| formula | symmetry | system | lab value | method | result |
|---|---|---|---|---|---|
| Co₂Fe₃Sc | #191 | - | - | r²SCAN | density 6.70 g/cc; energy relative to the most stable decomposition products 147 meV atom⁻¹; E_coh per atom 4.67 eV/atom; DOS(EF) 0.56 per eV per atom |
| VRu₂O₆ | #14 | without spin polarization | - | r²SCAN+U | density 6.35 g/cc; DOS(EF) 0.302 per eV per atom |
| Cs23Ba3GdNi4F48 | P1 | - | - | r²SCAN+U | density 4.45 g/cc; energy relative to the most stable decomposition products 48 meV atom⁻¹ |
| Y₅C | #12 | - | - | r²SCAN | density 4.38 g/cc; energy relative to the most stable decomposition products 58 meV atom⁻¹; E_coh per atom 4.85 eV/atom; DOS(EF) 0.61 per eV per atom |
| GeAsSe | P-3m1 | - | GeAsSe (orthorhombic): density 5.03 g/cm³ (calculated from X-ray cell) | r²SCAN+D4 | density 5.13 g/cc; energy relative to the most stable decomposition products 63 meV atom⁻¹; DOS(EF) 0.05 per eV per atom |
| Ru2Ag3As5 | Cmc21 | - | - | r²SCAN+rVV10 | density 8.50 g/cc; energy relative to the most stable decomposition products 129 meV atom⁻¹; E_coh per atom 3.97 eV/atom; DOS(EF) 0.31 per eV per atom |
| PdGeAs2 | Pna21 | - | - | r²SCAN+rVV10 | density 7.24 g/cc; energy relative to the most stable decomposition products 19 meV atom⁻¹; E_coh per atom 3.91 eV/atom; DOS(EF) 0.06 per eV per atom |
| AlPdAg₂ | #4 | - | - | r²SCAN | density 9.11 g/cc; energy relative to the most stable decomposition products 25 meV atom⁻¹; E_coh per atom 3.80 eV/atom; DOS(EF) 0.24 per eV per atom |
| LiCaCuS2 | P3m1 | - | - | r²SCAN | density 3.31 g/cc; energy relative to the most stable decomposition products 7 meV atom⁻¹; E_coh per atom 4.19 eV/atom |
| Rh₅Co₃ | #38 | - | - | r²SCAN | density 11.12 g/cc; energy relative to the most stable decomposition products 35 meV atom⁻¹; E_coh per atom 5.16 eV/atom; DOS(EF) 0.75 per eV per atom |
| Ir₂RhS₄ | #227 | - | - | r²SCAN | density 8.49 g/cc; energy relative to the most stable decomposition products 96 meV atom⁻¹; E_coh per atom 4.91 eV/atom |
| MgSO₃·5H₂O | #2 | - | - | r²SCAN+rVV10 | density 1.93 g/cc; energy relative to the most stable decomposition products 36 meV atom⁻¹; E_coh per atom 3.87 eV/atom |
| GaSiO₅B | #15 | - | - | r²SCAN | density 2.85 g/cc; energy relative to the most stable decomposition products 106 meV atom⁻¹; E_coh per atom 5.98 eV/atom |
| CuPdMg | #11 | - | - | r²SCAN | density 7.53 g/cc; energy relative to the most stable decomposition products 27 meV atom⁻¹; E_coh per atom 3.69 eV/atom; DOS(EF) 0.28 per eV per atom |
| ReTi₂LaBaKO₉ | #156 | - | - | r²SCAN+U | density 6.62 g/cc |
| TiZrAs₂ | #186 | - | - | r²SCAN | density 6.35 g/cc; energy relative to the most stable decomposition products 9 meV atom⁻¹; E_coh per atom 5.22 eV/atom; DOS(EF) 0.41 per eV per atom |
| BiZn₂Au | #123 | - | - | r²SCAN+rVV10 | density 11.38 g/cc; energy relative to the most stable decomposition products 244 meV atom⁻¹; E_coh per atom 2.33 eV/atom; DOS(EF) 0.38 per eV per atom |
| Ga₆Fe₈Mn₂Cd₅S₂₈ | #1 | - | - | r²SCAN | density 3.69 g/cc; energy relative to the most stable decomposition products 26 meV atom⁻¹; E_coh per atom 3.76 eV/atom |
| AgZr₂Si | #2 | - | - | r²SCAN | density 6.96 g/cc; energy relative to the most stable decomposition products 34 meV atom⁻¹; E_coh per atom 5.32 eV/atom; DOS(EF) 0.44 per eV per atom |
| Ni₂SrC₂ | #55 | - | - | r²SCAN | density 4.96 g/cc; energy relative to the most stable decomposition products 108 meV atom⁻¹; E_coh per atom 5.31 eV/atom; DOS(EF) 0.22 per eV per atom |
| B₂₄As₃P | #160 | - | - | r²SCAN+rVV10 | density 3.37 g/cc; energy relative to the most stable decomposition products 3 meV atom⁻¹; E_coh per atom 6.09 eV/atom |
| MoCu₃O₃ | #11 | - | - | r²SCAN | density 6.37 g/cc; energy relative to the most stable decomposition products 54 meV atom⁻¹; E_coh per atom 4.83 eV/atom; DOS(EF) 0.15 per eV per atom |
| La₃Si₃Sb | #12 | - | - | r²SCAN | density 5.26 g/cc; energy relative to the most stable decomposition products 57 meV atom⁻¹; E_coh per atom 4.98 eV/atom; DOS(EF) 0.37 per eV per atom |
| VAcGe₃ | #194 | - | - | GGA-PBEsol | density 8.36 g/cc; energy relative to the most stable decomposition products -4 meV atom⁻¹; DOS(EF) 0.43 per eV per atom |
| NdZr3Ta2 | C2/m | - | - | r²SCAN | density 9.28 g/cc; energy relative to the most stable decomposition products 78 meV atom⁻¹; DOS(EF) 1.11 per eV per atom |
| SrRu2S5 | I4/mcm | - | - | r²SCAN | density 4.94 g/cc; energy relative to the most stable decomposition products 418 meV atom⁻¹; E_coh per atom 4.37 eV/atom; DOS(EF) 0.37 per eV per atom |
| MnY₃O₆ | #14 | - | - | r²SCAN+U | density 5.48 g/cc; energy relative to the most stable decomposition products 114 meV atom⁻¹ |
| Au₃Ni₂LaSb₄ | #8 | - | - | r²SCAN+rVV10 | density 10.53 g/cc; energy relative to the most stable decomposition products 67 meV atom⁻¹; E_coh per atom 4.08 eV/atom; DOS(EF) 0.41 per eV per atom |
| TaCoZn₃N₄ | #1 | - | - | r²SCAN | density 7.10 g/cc; energy relative to the most stable decomposition products 97 meV atom⁻¹; E_coh per atom 4.41 eV/atom |
| Mn₅VC₃ | #10 | - | - | r²SCAN | density 6.27 g/cc; energy relative to the most stable decomposition products 72 meV atom⁻¹; E_coh per atom 4.98 eV/atom; DOS(EF) 0.49 per eV per atom |
| IrCo₂Sb | #119 | - | - | r²SCAN | density 13.05 g/cc; energy relative to the most stable decomposition products 296 meV atom⁻¹; E_coh per atom 4.65 eV/atom; DOS(EF) 0.56 per eV per atom |
| CrAlZnO₄ | #74 | - | - | r²SCAN+U | density 5.01 g/cc; energy relative to the most stable decomposition products 2 meV atom⁻¹ |